1. clean (001) face of TiSi2 in the C54 structure, C atom (bonded to 2 O and C, and to Si of the surface) of intact adsorbed acetic acid, coverage 0.64 × 10¹⁴ cm⁻²: r2SCAN ΔSCF on r2SCAN+rVV10 geometries (remark: its lab check passed, but had no case like this; the thin slab distorts; the surface is metastable, as it has a lower form) binding energy of the C 1s photoemission line (zero at the Fermi level, calibrated using one measured line) 287.28 eV
2. H/Si(100)-(2×1) (1 ML, one H per dimer atom), C atom (in C5H13AlO; bonded to 3 H and Al; one of 2 alike) of reacted AlMe2(OiPr) (inserted into a surface Si-Si bond), coverage 0.85 × 10¹⁴ cm⁻²: HSE06 ΔSCF on r2SCAN+rVV10 geometries (remark: its lab check passed, but had no case like this; other products may be lower) C 1s BE (vs. E_vac of the adsorbate-free surface, one-point calibration to experiment) 287.91 eV
3. hydroxylated α-Al2O3(0001) surface with 15.3 bridging OH groups per nm², C atom (in C4H10Al; bonded to 2 H, C and Al; one of 2 alike) of the adsorbed product of the step O-H* + AlEt3 → O-AlEt2* + C2H6, coverage 0.73 × 10¹⁴ cm⁻²: HSE06 ΔSCF on r2SCAN+rVV10 geometries (remark: its lab check passed, but had no case like this; the product may have lower forms) C 1s BE (vs. E_vac of the adsorbate-free surface, one-point calibration to experiment) 287.64 eV
4. dehydrated amorphous SiO2 with strained, exposed Si sites and 1.4 free OH/nm², C atom (bonded to 3 H and C) of intact adsorbed acetic acid, coverage 0.69 × 10¹⁴ cm⁻²: HSE06 ΔSCF on r2SCAN+rVV10 geometries (remark: its lab check passed, but had no case like this; one small patch, and a learned potential made the glass; the surface is metastable, as it has a lower form; at best metastable, as a reacted form is lower) C 1s BE (vs. E_vac of the adsorbate-free surface, one-point calibration to experiment) 292.47 eV
5. clean Mo(110), C atom (in C8H13Pt; bonded to 3 H and Pt, and to 2 Mo of the surface) of the adsorbed product of the step Pt(MeCp)Me3 → Pt(MeCp)Me2* + Me*, coverage 0.89 × 10¹⁴ cm⁻²: RPBE ΔSCF on r2SCAN+rVV10 geometries (remark: its lab check passed, but had no case like this; the product may have lower forms) binding energy of the C 1s photoemission line (zero at the Fermi level, calibrated using one measured line) 283.94 eV
6. (111)-oriented TiN with O on every N site of the next growth layer and H attached to one of every three such O atoms, C atom (in C4HF5, which has no bond to the surface; bonded to 2 F and C; one of 2 alike) of reacted hexafluorobutadiene (split into C4HF5 (with H from the slab, with no bond to the surface) and HF (with H from the slab, with no bond to the surface)), coverage 1.08 × 10¹⁴ cm⁻²: r2SCAN ΔSCF on r2SCAN+rVV10 geometries (remark: its lab check passed, but had no case like this; an idealized termination; other products may be lower; a charge-transfer final state, so the main line may lie higher) binding energy of the C 1s photoemission line (zero at the Fermi level, calibrated using one measured line) 288.62 eV
7. gaseous tris(dimethylamino)arsine (As(NMe2)3), C atom (bonded to 3 H and N; one of 6 alike), isolated-molecule calculation: RPBE ΔSCF on r2SCAN+rVV10 geometries (remark: its lab check passed, but lacked some of these elements) C 1s binding energy (referenced to the vacuum level, calibrated to one measured line) 290.81 eV, C 1s binding energy shift relative to C bonded to 4 H in gas-phase CH4 -0.03 eV
8. adsorbate-free CoSi2(111) cut to expose an intact Si-Co-Si sandwich layer, C atom (in C8H21N2Si; bonded to 3 H and C; one of 6 alike) of reacted SiH2(NHtBu)2 (split into C8H21N2Si (on Co and Si) and H (on Co and Si)), coverage 0.91 × 10¹⁴ cm⁻²: r2SCAN ΔSCF on r2SCAN+rVV10 geometries (remark: its lab check passed, but had no case like this; other products may be lower) binding energy of the C 1s photoemission line (zero at the Fermi level, calibrated using one measured line) 284.66 eV
9. O(2×2)/Ru(0001) surface with hcp-site O at 1/4 ML coverage, C atom (bonded to 2 O and C) of intact adsorbed acetic acid, coverage 0.99 × 10¹⁴ cm⁻²: RPBE ΔSCF on r2SCAN+rVV10 geometries binding energy of the C 1s photoemission line (zero at the Fermi level, calibrated using one measured line) 287.45 eV
10. gaseous ethylmethylamine (HNEtMe), C atom (bonded to 3 H and C), isolated-molecule calculation: PBEsol ΔSCF on r2SCAN+rVV10 geometries C 1s binding energy (referenced to the vacuum level, calibrated to one measured line) 290.62 eV, C 1s binding energy shift relative to C bonded to 4 H in gas-phase CH4 -0.22 eV
11. hydroxyl-covered monoclinic HfO2(-111) with OH densities of 2.3 nm⁻² (terminal) and 2.3 nm⁻² (bridging), C atom (in C5H7O2; bonded to 3 H and C; one of 2 alike) of reacted acetylacetone (enol) (split into C5H7O2 (on Hf) and H (on O)), coverage 0.76 × 10¹⁴ cm⁻²: PBEsol ΔSCF on r2SCAN+rVV10 geometries (remark: its lab check passed, but had no case like this; other products may be lower) C 1s BE (vs. E_vac of the adsorbate-free surface, one-point calibration to experiment) 290.32 eV
12. NH2- and NH-covered beta-phase Si3N4(0001) (6.0 and 6.0 per nm², respectively), C atom (in C5H7O2, which has no bond to the surface; bonded to O and 2 C; one of 2 alike) of reacted acetylacetone (enol) (split into C5H7O2 (with no bond to the surface) and H (on N)), coverage 0.67 × 10¹⁴ cm⁻²: r2SCAN ΔSCF on r2SCAN+rVV10 geometries (remark: its lab check passed, but had no case like this; other products may be lower) C 1s BE (vs. E_vac of the adsorbate-free surface, one-point calibration to experiment) 290.47 eV
13. clean Ir(111), C atom (bonded to H and 2 C, and to 2 Ir of the surface; C-C 1.45 to 1.48 Å, C-surface Ir 2.14 to 2.34 Å) of intact adsorbed CoCp2, coverage 0.98 × 10¹⁴ cm⁻²: PBEsol ΔSCF on r2SCAN+rVV10 geometries (remark: its lab check passed, but had no case like this; partly dissociated, with a bond stretched by over 18%) binding energy of the C 1s photoemission line (zero at the Fermi level, calibrated using one measured line) 284.88 eV
14. clean Rh(111), C atom (bonded to 2 C and 2 Co) of intact adsorbed dicobalt hexacarbonyl tert-butylacetylene, coverage 1.01 × 10¹⁴ cm⁻²: PBEsol ΔSCF on r2SCAN+rVV10 geometries (remark: its lab check passed, but had no case like this; at best metastable, as a reacted form is lower) binding energy of the C 1s photoemission line (zero at the Fermi level, calibrated using one measured line) 283.93 eV
15. gaseous tris(cyclopentadienyl)yttrium (YCp3), C atom (bonded to H, 2 C and Y; one of 15 alike), isolated-molecule calculation: HSE06 ΔSCF on r2SCAN+rVV10 geometries (remark: its lab check passed, but lacked some of these elements) C 1s binding energy (referenced to the vacuum level, calibrated to one measured line) 289.69 eV, C 1s binding energy shift relative to C bonded to 4 H in gas-phase CH4 -1.16 eV
16. gaseous methanesulfonic acid (MeSO3H), C atom (bonded to 3 H and S), isolated-molecule calculation: r2SCAN ΔSCF on r2SCAN+rVV10 geometries C 1s binding energy (referenced to the vacuum level, calibrated to one measured line) 292.13 eV, C 1s binding energy shift relative to C bonded to 4 H in gas-phase CH4 1.29 eV, C 1s CLS in the initial-state approximation, relative to C bonded to 4 H in an isolated CH4 molecule 1.95 eV, screening contribution to the C 1s binding energy shift with respect to C bound to 4 H atoms in gaseous CH4 -0.66 eV